Computed values

## SrAg3Al2 (P6/mmm)
LDA results
remark: doubtful: it includes the strain energy of another functional's geometry
E_f: -0.27 eV per atom

## Mg2Cd3HgS6 (Cm), Sb substituting for S (next to 3 Cd and 1 Mg), 1 in 18
DSH results
total spin magnetic moment of the cell: 1 μB
max. atomic spin moment ms: 0.331 μB

## LaY4In5 (P4/mmm), Zr on the Y site (Zr_Y) (site 1 of 2), site fraction 1/16
r2SCAN results
electronic DOS in a window of about ±0.4 eV centered on the Fermi energy: 0.584 states/eV per atom

## CaAuZnGa2 (Imm2), neutral Au on the Ga site (Au_Ga) (4-fold site), vs. pure elements, 25 atoms/cell
r2SCAN results
formation energy E_f: 0.03 eV

## Sr2HfBiO6 (P21/c)
PBEsol results
remark: doubtful: a missing or small moment may come from starting with too little spin, or none
electronic DOS in a window of about ±0.4 eV centered on the Fermi energy: 0.215 states/eV per atom

## BaLa2Se3 (P-3m1), Cl on the Se site (Cl_Se) (next to 3 Ba and 3 La), site fraction 1/12
r2SCAN results
ΔE_sub: 0.62 eV

## CoRh3Pt2Al8 (Cm)
LDA results
remark: doubtful: it includes the strain energy of another functional's geometry
E_f: -0.88 eV per atom

## Ca2AlGeAs (P2_1/m), (010) surface, thickness t = 12.7 Å
r²SCAN+rVV10 results
electron affinity: 3.19 eV

## La2Fe2GeSi (P4mm), neutral Fe on the Ge site (Fe_Ge), 24-atom supercell
r2SCAN results
spin polarization near the Fermi level: -46.00 %
max. atomic spin moment ms: 2.853 μB

## Ti4AlSiN2 (P-6m2), (11-20) surface, 7.4 Å film
HSE06 results
electronic DOS in a window of about ±0.2 eV centered on the Fermi energy: 0.406 states/eV per atom

## YLuO3 (R-3), Sr on the Y site (Sr_Y), site fraction 1/6
PBEsol results
total spin magnetic moment of the cell: 1 μB
max. atomic spin moment ms: 0.137 μB

## EuHgPb (P6_3mc), (10-10) surface, thickness t = 17.2 Å
HSE06 results
magnetization M: 2.39 Bohr magnetons per atom